{"formula": "rhombohedral bismuth arsenide BiAs3", "sg": "R-3m, No. 166", "xc": "r2SCAN+rVV10", "G-modulus [GPa]": 17.1, "Young's modulus E [GPa]": 45.0, "Poisson's ratio σ": 0.32, "crystallographic density Dx [g/cm^3]": 6.87, "bulk modulus B [GPa]": 34.7, "universal anisotropic index": 4.4}
{"formula": "tetragonal intermetallic LaPtIn6", "sg": "P4/mmm, No. 123", "xc": "r²SCAN", "volume-normalized absorption cross section of a small nanosphere in water (400–700 nm) [μm²/μm³]": 12, "volume-normalized absorption cross section of a small nanosphere in water (700–1350 nm) [μm²/μm³]": 4.6}
{"formula": "monoclinic rubidium vanadium chloride Rb3VCl6", "sg": "C2/c, No. 15", "xc": "r2SCAN+U+rVV10 shifted to the HSE06 gap", "refractive index n along [010] at λ = 589 nm": 1.71, "n (λ = 589 nm, E at 37° to c)": 1.72, "589 nm refractive index along an indicatrix axis inclined at 47° to a": 1.73}
{"formula": "PdPtAg2", "sg": "P63/mmc", "xc": "r²SCAN", "ρ × λ (worst axis) [×10⁻¹⁶ Ω m²]": 18.3}